We ran PBE on a (331)-oriented antifluorite magnesium plumbide surface and found that its surface energy is 0.47 J/m2.